{"formula": "Lu2Zn17", "sg": "R-3m", "case": "+2.4% biaxial strain in the (0001) plane", "xc": "LDA", "calculated band gap [eV]": 0.00}
{"formula": "PbTiGe2", "sg": "Pmm2", "case": "on the lattice of PbSiGe2", "xc": "PBE", "calculated band gap [eV]": 0.00}
{"formula": "tetragonal MoFe2Al", "sg": "I4/mmm, #139", "xc": "optB86b-vdW", "calculated band gap [eV]": 0.00}
{"formula": "Pb2ZrNbO6", "sg": "P4/mmm", "xc": "WC", "calculated band gap [eV]": 0.00}